{"formula": "La3SnO2", "sg": "I4/mmm, no. 139", "case": "point defect N_O, 1 of 10 replaced", "xc": "HSE06", "substitution energy [eV]": 2.70}
{"formula": "In6AlP3As4", "sg": "Cm, no. 8", "case": "point defect Sn_As (site 4 of 4), 1 of 12 replaced", "xc": "MS1", "remark": "doubtful: it includes the strain energy of another functional's geometry", "substitution energy [eV]": 0.32}
{"formula": "CdHgTe2", "sg": "P3121, no. 152", "case": "point defect In_Hg, 1 of 9 replaced", "xc": "r2SCAN", "substitution energy [eV]": 0.23}
{"formula": "ZnMoO4", "sg": "P2/c, no. 13", "case": "point defect Sb_Mo, 1 of 4 replaced", "xc": "r2SCAN", "remark": "doubtful", "substitution energy [eV]": 4.51}
{"formula": "V2Se3", "sg": "P21/m, no. 11", "case": "point defect P_Se (3-fold site), 1 of 18 replaced", "xc": "LDA", "remark": "doubtful: it includes the strain energy of another functional's geometry", "substitution energy [eV]": 0.68}
{"formula": "NbW2C3", "sg": "P-6m2, no. 187", "case": "point defect B_C (next to 6 W), 1 of 12 replaced", "xc": "r2SCAN", "substitution energy [eV]": 0.94}
{"formula": "Mg3WPt12", "sg": "P4/mmm, no. 123", "case": "point defect Ca_Mg (site 1 of 2), 1 of 6 replaced", "xc": "N12", "substitution energy [eV]": 0.17}
{"formula": "Zr3Ga5", "sg": "Cmcm, no. 63", "case": "point defect Hg_Ga (site 1 of 3), 1 of 20 replaced", "xc": "MACE-MPA-0 (machine-learned potential)", "substitution energy [eV]": 1.09}
{"formula": "Zr3AgZn2", "sg": "P4/mmm", "case": "Hf substituting for Zr (13-fold site), 1 in 12", "xc": "r2SCAN", "remark": "doubtful: it includes the strain energy of another functional's geometry", "substitution energy [eV]": 0.16}
{"formula": "AgBi2S3F", "sg": "P21/m", "case": "P substituting for S (6-fold site), 1 in 12", "xc": "MACE-MPA-0+D3(BJ) (machine-learned potential)", "substitution energy [eV]": 1.36}
{"formula": "Ga7N2P3As2", "sg": "P1, no. 1", "case": "point defect C_N (site 2 of 2), 1 of 4 replaced", "xc": "optPBE-vdW", "remark": "doubtful", "substitution energy [eV]": 1.64}
{"formula": "TiRuSi", "sg": "Pnma, no. 62", "case": "point defect As_Si, 1 of 8 replaced", "xc": "optB88-vdW", "remark": "doubtful: it includes the strain energy of another functional's geometry", "substitution energy [eV]": 0.14}
{"formula": "TiCu2Al", "sg": "Fm-3m", "case": "Sb substituting for Cu, 1 in 16", "xc": "r²SCAN-L", "remark": "doubtful: it includes the strain energy of another functional's geometry", "substitution energy [eV]": 2.24}
{"formula": "perovskite CdSnO3", "case": "point defect Ga_Sn, 1 of 8 replaced", "xc": "r2SCAN", "substitution energy [eV]": 1.88}
{"formula": "SnGe2", "sg": "I41/amd, no. 141", "case": "point defect Al_Sn, 1 of 10 replaced", "xc": "LDA", "substitution energy [eV]": 0.04}
{"formula": "Ti6Ni7Al16", "sg": "Fm-3m, no. 225", "case": "point defect Si_Al (12-fold site), 1 of 16 replaced", "xc": "r2SCAN", "substitution energy [eV]": -0.36}
{"formula": "Ca2Ir3ZnGa4", "sg": "P-4m2, no. 115", "case": "point defect Hg_Ga (site 2 of 3), 1 of 16 replaced", "xc": "HSE06", "substitution energy [eV]": 1.80}
{"formula": "Sc3NiGa2Al3", "sg": "P31m, no. 157", "case": "point defect Hg_Ga, 1 of 6 replaced", "xc": "mBEEF", "remark": "doubtful: it includes the strain energy of another functional's geometry", "substitution energy [eV]": 0.47}
{"formula": "TiRhCu2", "sg": "I4/mmm", "case": "Hf substituting for Ti, 1 in 9", "xc": "optB88-vdW", "remark": "doubtful: it includes the strain energy of another functional's geometry", "substitution energy [eV]": -0.22}
{"formula": "Mg12In3Ga", "sg": "P4/mmm, no. 123", "case": "point defect Au_Mg (site 4 of 5), 1 of 48 replaced", "xc": "HSE06", "substitution energy [eV]": -0.75}
{"formula": "YB6", "sg": "Pm-3m, no. 221", "case": "point defect W_Y, 1 of 4 replaced", "xc": "HSE06", "substitution energy [eV]": 6.20}
{"formula": "Ba4Ru3O10", "sg": "Cmce, no. 64", "case": "point defect In_Ru (site 1 of 2), 1 of 6 replaced", "xc": "PBEsol", "remark": "doubtful", "substitution energy [eV]": -0.18}
{"formula": "Sr4Au3Bi", "sg": "I4/mmm, no. 139", "case": "point defect Ag_Au (site 1 of 2), 1 of 15 replaced", "xc": "HSE06", "substitution energy [eV]": 0.78}
{"formula": "Ga4P3As", "sg": "Pm, no. 6", "case": "point defect S_P (site 5 of 6), 1 of 12 replaced", "xc": "mBEEF", "remark": "doubtful: it includes the strain energy of another functional's geometry", "substitution energy [eV]": 0.94}